Simulation summary

## ZnSr2AsN (P21/m, No. 11)
the RPA on formation and cohesion (on r2SCAN's orbitals) results
E_coh (RPA): 3.30 eV atom⁻¹

## YBaGe2 (C2/m, No. 12)
r²SCAN results
mass per unit volume: 5.47 g/cm^3
energy relative to the most stable decomposition products: 39 meV/atom
atomisation energy per atom: 4.29 eV atom⁻¹
density of states at the Fermi level: 0.42 per eV per atom

## BaSiH6 (R-3m, No. 166)
r²SCAN results
modulus of rigidity (G): 21 GPa
E: 53 GPa

## Fe11O16 (Cc, No. 9)
r2SCAN+U results
magnetization: 0.00 T
energy gain of the FM state over the most stable alternative spin configuration: -236 meV per magnetic atom

## Ga2V3N (P4132, No. 213)
r²SCAN results
modulus of rigidity (G): 122 GPa
E: 309 GPa

## V2PdS6 (P-31m, No. 162)
r²SCAN results
mass per unit volume: 3.84 g/cm^3
energy relative to the most stable decomposition products: 113 meV/atom
atomisation energy per atom: 4.16 eV atom⁻¹
density of states at the Fermi level: 0.12 per eV per atom

## WTaO5 (C2/c, No. 15)
r2SCAN+U results
energy gain of the lowest magnetic state found (collinear or noncollinear) over the trial's own order: 0.0 meV per magnetic atom
energy gain of noncollinear order at fixed geometry: 0.0 meV per magnetic atom
noncollinear (NCL) energy gain ΔE vs. the lowest collinear (CL) state: 0.0 meV per magnetic atom
E(lowest coplanar or collinear) − E(noncoplanar): 0.0 meV per magnetic atom
ΔE = E(FM) − E(lowest order, noncollinear included): 6 meV per magnetic atom
μ₀M (noncollinearity allowed): 0.00 T

## KCuFeO2F2 (P4/nmm), double counting: following, kelvin: 600
PBEsol+DMFT at 600 K results
relative DMFT spectral weight of the magnetic ions at the poorer gap edge (taken as 0 for no gap or a gap set by a wide band): 55 %

## cubic Laves phase Ni2La(111) surface, no spin
r²SCAN results
surface formation energy: 1.01 J m⁻²

## RuInNiLaO6 (P-1, No. 2)
r2SCAN+U results
maximum local magnetic moment: 1.68 Bohr magnetons
magnetization: 0.00 T
energy gain of the FM state over the most stable alternative spin configuration: -12.1 meV per magnetic atom

## Co12Rh13H7 (R-3m)
r²SCAN results
E_f: 0.06 eV atom⁻¹

## Al2C3N6 (R-3c, No. 167)
diffusion Monte Carlo on cohesion (with LDA's fixed nodes, against r2SCAN) results
change in cohesive energy on going from DFT to diffusion QMC: -0.03 eV atom⁻¹

## Hg2Ag2GeO5 (C2, No. 5)
r2SCAN+rVV10 results
mass per unit volume: 8.53 g/cm^3
energy relative to the most stable decomposition products: 26 meV/atom
atomisation energy per atom: 3.39 eV atom⁻¹

## VNbO5 (P4/n, No. 85)
DD-r2SCANH with spin-orbit coupling results
calculated band gap Eg: 3.83 eV

## PdH2S4O14 (P21/c, No. 14)
r2SCAN+rVV10 results
remark: the magnetic order is undecided
maximum local magnetic moment: 1.40 Bohr magnetons
magnetization: 0.09 T
energy gain of the FM state over the most stable alternative spin configuration: 0.0 meV per magnetic atom

## ScFe15O24 (R-3, No. 148)
r2SCAN+U results
magnetic moment per atom: 0.12 μ_B/atom